Computed values

Within r²SCAN ΔSCF on r²SCAN+rVV10 geometries, an N atom (bonded to 2 C and Sn; N-C 1.45 Å, N-Sn 2.07 Å) of intact adsorbed Sn(NMe2)4 on bare cubic TaN(100), distorted (coverage 0.65 per nm²) (remark: its lab check passed, but had no case like this; the thin slab distorts; the surface is metastable, as it has a lower form; the slab is probably too thin, so it may be 0.4 eV off; at best metastable, as a reacted form is lower) is found to have an initial-state contribution to the N 1s core-level shift relative to the substrate peak of -1.04 eV.